First-principles data

1. IrCoCu2Al6 in P3m1: DFT-r2SCAN mean atomic volume 14.6 Å³ per atom